DFT-r2SCAN predicts that V2MgO4 (Pbcm, no. 57) has a mean V spin magnetic moment including the spin polarization it induces of 1.84 Bohr magnetons.
DFT-r2SCAN predicts that Sc4FeCu3 (P4/mmm) has a mean Fe spin magnetic moment including the spin polarization it induces of 1.16 Bohr magnetons.
DFT-r2SCAN predicts that Al12FeCr (Amm2, no. 38) has a mean Cr spin magnetic moment including the spin polarization it induces of 0.80 Bohr magnetons and a mean Fe spin magnetic moment including the spin polarization it induces of 0.69 Bohr magnetons.
DFT-r2SCAN predicts that Pt3Ni2La (P6/mmm, no. 191) has a mean Ni spin magnetic moment including the spin polarization it induces of 0.48 Bohr magnetons.
DFT-r2SCAN gives La2VN3 (Immm) a mean V spin magnetic moment including the spin polarization it induces of 0.40 Bohr magnetons.
DFT-r2SCAN predicts that NiLaO3 (I4/mcm, no. 140) has a mean Ni spin magnetic moment including the spin polarization it induces of 1 Bohr magnetons.